First-principles data

DFT (PBEsol) run on orthorhombic Cd3Be2S5 (Imm2), lattice fixed to that of Cd3Be2Se5 finished: bulk modulus B0 = 36 GPa
hybrid DFT (HSE06) run on trigonal Sr2In6Si (P-3m1) finished: electronic DOS in a window of about ±0.2 eV centered on the Fermi energy = 0.396 states/eV per atom, Voigt–Reuss–Hill shear modulus = 19.57 GPa, VRH Young's modulus = 50.56 GPa, C11 = 66.20 GPa, C12 = 26.90 GPa, C13 = 27.93 GPa
DFT (r2SCAN) run on monoclinic GaB5N3Sb3 (Cm) finished: mean radius of the first coordination shell around the antimony site = 2.470 Å
MACE-MPA-0 (machine-learned potential) run on rhombohedral CsIrF6 (R-3m) finished: mean atomic volume = 20.9 Å³/atom